Calculated properties

crystal	symmetry	theory	calculated smallest direct gap [eV]
Sr3CdO4	Pm-3m	DD-r2SCANH+SOC	3.012